DFT results

r2SCAN+rVV10 on rev-vdW-DF2 geometries predicts that an ordered monolayer of the alcohol C4H10O (R-OH → RO* + ½ H2, R = butyl) on clean Au(111) (3.92 molecules per nm², 2 per cell) (remark: this kind of calculation missed its lab check; such changes were mostly too negative; without the herringbone reconstruction) has a work function shift relative to the uncoated surface of -0.90 eV.
r2SCAN on HSE06 geometries predicts that silicon replacing aluminum neighboring germanium replacing aluminum (Si_Al–Ge_Al) in α-aluminium oxide (charge -1, spin 1/2, about C3 symmetry) (remark: this charge is never the stable one) has a total aluminum spin population of 0.08 electrons, a total germanium spin population of 0.56 electrons, a total oxygen spin population of 0.36 electrons and a total silicon spin population of 0.00 electrons.
HSE predicts that interstitial O near the interface of amorphous HfO2 on amorphous Al2O3 (5.8 Å into the amorphous HfO2 from interface 1, bonded to 3 Hf + 1 O at charge +2, bonded to 4 Hf at charge -2) (remark: one site in one model; includes a wider rearrangement of the stack; the defect moves or rebonds away from this site; not converged with the cell's size; its depth differs with its charge; this method missed its lab check) has an effective correlation energy U for defect charge q = 0 of 0.88 eV and an effective correlation energy U for defect charge q = -1 of -0.83 eV.
PBEsol on HSE06 geometries gives Si on As's site next to Zn on Ga's site in zinc-blende GaAs (space group F-43m) (charge -1, spin 1/2, about C3v symmetry) a total arsenic spin population of 0.47 electrons, a total gallium spin population of 0.16 electrons, a total silicon spin population of 0.27 electrons and a total zinc spin population of 0.10 electrons.
ωB97M-V/SMD//B3LYP-D4 gives the first intermediate in the cleavage of the Si–O bond of the SiO2 cluster model SiF3-OSiH3 by HF in aqueous solution (2 further explicit waters, etchant at 1 mol/L, associative path; at this point: adduct) a WBI of the Si–O bond to the leaving group of 0.65, an intrinsic atomic orbital (IAO) charge on the Si center of 2.06 e and a leaving O atom charge (IAO) of -0.99 e.
HSE predicts that a vacancy on the oxygen sublattice neighboring tungsten replacing hafnium (V_O–W_Hf) in ordered Hf0.5Zr0.5O2 (space group Pc, #7) (polar orthorhombic phase, Hf and Zr in alternate (001) planes, charge +1, spin 1/2, on the O site with 2 Hf and 2 Zr at a mean 2.19 Å, about C1 symmetry, nucleus: Zr with 6 O at 2.06 to 2.23 Å, 3.41 Å from the atom with the most spin) (remark: hardly checked against measurements for such a metal; the isotropic part lacks core polarization) has an anisotropic component (A∥ − A_iso)/2 of the ⁹¹Zr hyperfine tensor of 1.91 MHz.
RPBE//rev-vdW-DF2 gives the reaction Ir(CH2CHCH2)2* + O* → Ir(CH2CHCH2)(CH2CCH2)* + OH* on Ir(111) an E_TS − E_IS, with the reactants adsorbed separately as the initial state of 1.25 eV.
HSE06 on r2SCAN geometries predicts that an O atom (bonded to 3 In and 1 Zn; 3.00 Å from the defect) at an O vacancy holding two H (charge +2; as one H on metal and a hydroxyl; the missing O was bonded to 4 In; nearest metals In at 2.1 Å, In at 2.3 Å, In at 2.3 Å, In at 2.6 Å and Ga at 3.5 Å) in amorphous In-Ga-Zn oxide (In:Ga:Zn = 3:1:2) (remark: such values missed their lab check; a learned potential made the glass; the sign means little, as η is near 1) has an oxygen-17 quadrupolar coupling C_Q of 2.50 MHz.
HSE gives interstitial Hf in BN (space group F-43m) (in the lowest form on its migration path) (remark: not checked against measurements) a V_rel (q = +2, E_F = VBM) of 26.6 Å^3 and a relaxation volume (charge state +2, electron reservoir at the CBM) of 27.7 Å^3.
r2SCAN+rVV10 predicts that the reaction Si-CH3 + H2S → Si-SH + CH4 of one molecule with one Si-CH3 bond in a-SiC:H (42 at.% H, Si40C44H60) (at one 1.86 Å bond picked as typical, with the attacked Si bonded to 4 C, and the leaving C to 3 H and 1 Si at angles of 107°, 113° and 114° to the bond) (remark: not checked against measurements; the glass is a bond-switching model) has an E(pre-reaction complex) − E(empty glass) − E(free molecule) of 0.02 eV.
harmonic transition-state theory on rev-vdW-DF2 predicts that the reaction Si(CH3)2(OC(CF3)(CHC(CF3)(O)))* → hfac* + Si(CH3)2* on Cu(111) (hfac: hexafluoroacetylacetonate) (remark: this method missed its lab check on barriers) has a lg(k_fwd/s⁻¹) at 200 °C of 8.5, a lg(k_fwd/s⁻¹) at 300 °C of 9.6, a lg(k_fwd/s⁻¹) at 400 °C of 10.3 and a 300 °C reverse rate constant per site at unit coverages, log10(k/s⁻¹) of 12.8.
r2SCAN with semicore states predicts that an O atom (bonded to 2 In and 2 Ga at 1.85 to 2.23 Å) in indium gallium oxide (amorphous, 2 In per 1 Ga) (defect-free, quenched sample 8) (remark: such values missed their lab check; a learned potential made the glass) has an oxygen-17 quadrupolar coupling C_Q of 2.85 MHz.
LAK on r2SCAN geometries predicts that an O atom (bonded to 2 In and 1 Ga at 1.84 to 2.29 Å) in indium gallium oxide (amorphous, 1 In per 2 Ga) (defect-free, quenched sample 8) (remark: such values missed their lab check; a learned potential made the glass) has an oxygen-17 quadrupolar coupling C_Q of 4.96 MHz.
HSE06 on r2SCAN geometries predicts that a Zn atom (bonded to 5 O; to 4 O without the defect; 2.87 Å from the defect) at interstitial H (charge -1; as a hydroxyl; nearest metals Ga at 2.5 Å, Zn at 2.7 Å, Ga at 2.8 Å, Zn at 2.9 Å and In at 2.9 Å) in amorphous In-Ga-Zn oxide (In:Ga:Zn = 1:3:6) (remark: such values missed their lab check; a learned potential made the glass; metals trap two of the electrons, and in HSE06 such forms are almost never as stable as charge +1; includes a lasting rearrangement of the glass) has a ⁶⁷Zn quadrupolar coupling constant C_Q of 21.6 MHz.
harmonic transition-state theory on optB88-vdW//rev-vdW-DF2 gives the step cyclo[C(CH3)(SiI2)CHCHCHCH]* → (C5H4CH3)* + SiI2* on Si-terminated ZrSi2(021) (axes c < a < b) (remark: the same calculation in rev-vdW-DF2 missed its lab check on barriers) a lg(k_fwd/s⁻¹) at 200 °C of 11.8, a lg(k_fwd/s⁻¹) at 300 °C of 12.3, a lg(k_fwd/s⁻¹) at 400 °C of 12.6 and a 300 °C reverse rate constant per site at unit coverages, log10(k/s⁻¹) of 4.2.
harmonic transition-state theory on optB88-vdW//rev-vdW-DF2 gives Al(C2H5)3* → Al(C2H5)2* + C2H5* on the (110) face of NiAl, Al/Ni-terminated, with 0.6 iPr-amd nm⁻² preadsorbed (1.64 nm² cell, iPr-amd: N,N'-diisopropylacetamidinate) (remark: the same calculation in rev-vdW-DF2 missed its lab check on clean surfaces' barriers; may be too fast, as any rise to the separated fragments isn't counted) a lg(k_fwd/s⁻¹) at 200 °C of 8.9, a lg(k_fwd/s⁻¹) at 300 °C of 9.6, a lg(k_fwd/s⁻¹) at 400 °C of 10.1 and a log10 of the reactive uptake coefficient at 300 °C, excluding site blocking by the layer of 0.0.
r2SCAN ΔSCF gives a Zn atom (neighbours O at 1.96, 1.99 and 2.04 Å; H at 1.60 Å; nearest metal In at 3.06 Å; 1.6 Å from the defect) at an O vacancy holding one H (charge -1; as H on metal; the missing O was bonded to 2 In and 2 Zn; nearest metals Zn at 1.7 Å, In at 2.2 Å, Zn at 2.3 Å, In at 2.6 Å and Zn at 3.7 Å) in In-Ga-Zn oxide (amorphous, 3:1:1 metal atomic ratio) (remark: not checked against measurements; a learned potential made the glass; it may ionize in a larger cell; metals trap two of the electrons, and in HSE06 such forms are almost never as stable as charge +1; without the cell's charged background, about 0.2 eV higher per unit of positive charge) a ΔE_B(Zn 2p) with respect to the pristine-film Zn average of -0.24 eV.
r2SCAN + one-dimensional multiphonon theory with HSE06 coupling predicts that interstitial C next to interstitial C in 4H-SiC (space group P63mc) (net spin 0 μB at charge +2 and 1 μB at charge +1) (remark: from an extrapolated curve; other routes probably dominate; such values missed their lab check badly, and real capture can be far faster) has an electron capture cross-section σ_n at room temperature via direct multiphonon emission, defect charge q = +2 before capture of 3.1e-23 cm².
PBEsol ΔSCF on r2SCAN geometries gives a vacancy of Zn next to interstitial H in zinc-blende ZnS (space group F-43m) (charge -1, atom: S with 3 Zn at 2.26 to 2.27 Å, 2.2 Å from the defect) (remark: such values missed their lab check, which had only other elements) a S 2p binding energy shift with respect to the pristine bulk of -1.08 eV.
r²SCAN predicts that Cl migration by the interstitial mechanism in zinc-blende InP (space group F-43m) (path: the lowest for long-range travel, charge -1) (remark: this method missed its lab check) has an activation volume for migration (positive when the barrier increases with pressure) of 3.1 Å^3, a minimum ∂E_m/∂ε_biax over orientations, (001) plane, tensile strain positive of -31 meV/%, a biaxial strain sensitivity of the activation energy for migration, (001) plane, tension positive, signed maximum over orientations of -3 meV/%, a lowest (signed) strain coefficient of the migration energy among orientations, under uniaxial tension along [110] of -40 meV/% and a maximum strain derivative of the migration barrier over orientations, uniaxial stress along [110] (tensile strain positive) of 31 meV/%.
r2SCAN+rVV10 with HSE06 band edges predicts that a silver interstitial (Ag_i) in alpha-arsenic(III) selenide (in the growth that favours it most, with chemical potentials relative to the elements of -0.11 eV for Ag) (remark: a lower state may be missing; not checked against measurements) has a charge-state +1 formation energy (E_F at the VB maximum) of -0.52 eV, a charge-state -1 formation energy (E_F at the VB maximum) of 2.78 eV and a formation energy for E_F in the middle of the band gap of 0.48 eV.
r2SCAN ΔSCF on HSE06+D3(BJ) geometries predicts that a Hf atom (bonded to 5 O at 2.00 to 2.11 Å; 2.0 Å from the defect's centre; 6.2 Å into the amorphous HfO2 from the interface) at an O vacancy (charge 0; 6.4 Å into the amorphous HfO2 from the interface) in a stack of a-HfO2/1L-WSe2 heterostructure (remark: atoms' shifts narrowly missed their lab check; one small model of the interface; the frozen core made Hf's shifts 21% too large in test molecules) has a Hf 4f CLS vs. the same atom with the defect absent of -0.44 eV.
r2SCAN+rVV10 predicts that the band of the symmetric Si-C stretch of CH3 bonded to Si (one mode per cell) at the reacting site after the step O-H* + SiMe3(NMe2) → O-SiMe3* + HNMe2 on AlN(10-10), with one OH on each top Al and one H on each top N (0.9 nm² cell) (remark: not checked against measurements; the product may have lower forms) has an infrared intensity I_⊥ (per cell, field perpendicular to the surface plane) of 0.5 km/mol.
r2SCAN+rVV10 gives the band of the Si-N stretch of NH2 bonded to Hf and Si (one mode per cell) at the reacting site after the step N-H* + Hf(NEtMe)4 → N-Hf(NEtMe)3* + HNEtMe on (0001) face of beta-Si3N4 carrying 6.0 NH2 sites and 6.0 NH sites per nm² (1.5 nm² cell) (remark: not checked against measurements; the product may have lower forms) an infrared intensity I_⊥ (per cell, field perpendicular to the surface plane) of 49 km/mol.
GGA-PBEsol gives the band of the antisymmetric deformation of CH3 bonded to C (mixed with the scissor of CH2 bonded to two C; 2 modes per cell) at the reacting site after the step O-H* + O-Si(nPr)Cl2* → (O)2Si(nPr)Cl* + HCl (earlier: Si(nPr)Cl3 binds at O-H and loses Cl as HCl) on a-SiO2 with 4.1 surface OH sites per nm² (1.5 nm² cell) (remark: such values missed their lab check in r2SCAN+rVV10; one small patch, and a learned potential made the glass; the product may have lower forms) an intensity-weighted mean harmonic frequency of 1424 cm-1.
HSE gives gold replacing gallium (Au_Ga) in gallium(III) phosphide (GaP) (charge -1, spin 1/2, about Cs symmetry, nucleus: Au with 4 P at 2.40 to 2.42 Å, part of the defect, 2.42 Å from the atom with the most spin) (remark: transition-metal guests' couplings missed their lab check; the orbital term is left out, and may be large) an isotropic part of the ¹⁹⁷Au hyperfine tensor of -49.8 MHz and a ¹⁹⁷Au anisotropic hyperfine coupling b (A_∥ = a + 2b) of 15.4 MHz.
r²SCAN predicts that As-on-Ga substitution close to the Al2O3/In0.5Ga0.5As(001) interface, In0.5Ga0.5As cation-terminated (0.6 Å into the In0.5Ga0.5As from interface 1, the upper cation-terminated (001) face of In0.5Ga0.5As against Al2O3) (remark: one site in one model; one charge is only metastable; the same calculation in HSE06 missed its lab check) has a defect transition level (+2/+1) above E_V of In0.5Ga0.5As of 0.21 eV, a defect transition level (+1/0) above E_V of In0.5Ga0.5As of -0.01 eV and a defect transition level (0/-1) above E_V of In0.5Ga0.5As of 1.39 eV.
HSE gives a Si dangling bond (backed by two Si and one Ge, a model of the Pb1 centre) with added Br near the interface of SiO2 on Si0.75Ge0.25(001) strained to Si (1.0 Å into the Si0.75Ge0.25 from interface 1) (remark: one site in one model; the site was built around H, so may be tight; a lower structure may be missing; its depth differs with its charge; not checked against measurements) a detachment energy of bromine as a free atom, with the charge state staying at 0 of 2.17 eV, a binding energy (BE) relative to gas-phase atomic Br (E_F − E_VBM = 0 in Si0.75Ge0.25, positive means bound) of 2.17 eV, a binding energy with respect to free atomic bromine for a mid-gap Fermi level in Si0.75Ge0.25 (positive means favourable) of 2.17 eV and a bromine binding energy referenced to the isolated atom in the n-type limit (Fermi energy at the CBM of Si0.75Ge0.25, positive if favorable) of 2.04 eV.
PBE0-D3(BJ)/SMD//B3LYP-D4 gives the aqueous cleavage of the Si-N bond of Si(OH)2F-NHSiH3 (a cluster model of silicon nitride) by water (helped by NH3) (3 further explicit waters, etchant at 1 mol/L, an alternative to the lowest path found, associative path) (remark: this method missed its lab check; a structure keeps a stray imaginary mode; ωB97M-V's Si-N barriers are far below those from measured etch rates) a ΔG‡ at 25 °C (maximum rise in G from the reactants or any prior minimum) of 41.1 kJ/mol.
optB88-vdW//rev-vdW-DF2 gives CHCHC* → CHC* + CH* on the Mo/Si-terminated tetragonal MoSi2(110) surface (remark: the same calculation in rev-vdW-DF2 missed its lab check) an E_TS − E_IS, with the adsorbed reactant as initial state of 2.04 eV.
r2SCAN+rVV10//rev-vdW-DF2 gives the reaction Rh(EtCp)(cod)* → Rh(cod)* + (EtCp)* on Rh(211) precovered with 11.2 H per nm² (1.78 nm² cell, cod: 1,5-cyclooctadiene) (remark: the same calculation in rev-vdW-DF2 missed its lab check on clean surfaces' barriers; the clean surface was searched harder than the layer; the slab's lower magnetic state isn't used; it binds differently on the clean surface) a difference in gas-referenced transition-state energy between the covered and clean surfaces (covered − clean) of 0.57 eV.
RPBE gives B diffusion along the Σ7 (321)[-111] symmetric tilt grain boundary in bcc W (remark: the same calculation in r2SCAN missed its lab check) a B_i migration barrier, [-111] direction of 0.83 eV and a B_i migration barrier, [1-45] direction of 4.13 eV.